| Formula | System | Functional | Remark | Nuclear quadrupole coupling constant (NQCC) of gallium-69 [MHz] | ∫(ρ↑ − ρ↓) dV over the atom's Voronoi cell [electrons] |
|---|---|---|---|---|---|
| GaN | Cd–B complex (Cd_Ga–B_Ga), charge 0, spin 1/2, about C1 symmetry, nucleus: Ga with 4 N at 1.93 to 2.03 Å, 2.03 Å from the atom with the most spin | DD-PBE0 on HSE06 geometries | - | 21.5 | -0.006 |
| beta-Ga2O3 | Ga–Ca complex (Ga_i–Ca_Ga), charge +1, spin 1/2, on the Ga site with 6 O at a mean 2.00 Å, about C1 symmetry, nucleus: Ga with 4 O at 1.86 to 1.93 Å and 1 Ga at 2.47 Å, part of the defect, 2.47 Å from the atom with the most spin | r2SCAN on HSE06 geometries | this charge is never the stable one | 22.8 | 0.171 |